Calculated properties

formula & system & functional & ²⁷Al C$_{Q}$ [MHz] & nuclear quadrupole coupling asymmetry η & atomic spin population (Voronoi partitioning) [electrons] & net s-electron spin within the atom's projector augmented-wave sphere [electrons] & p-orbital spin population in the atom's PAW sphere [electrons] & d-projected spin magnetization within the atom's PAW sphere [electrons] \\
\hline
2H-AlN & Ga$_{Al}$-Zn$_{Al}$ complex, charge +1, spin 1, about Cs symmetry, nucleus: Al with 4 N at 1.87 to 1.91 Å, 1.91 Å from the atom with the most spin, mean of 2 alike & HSE & 4.82 & 0.45 & -0.003 & -0.003 & -0.003 & 0.003 \\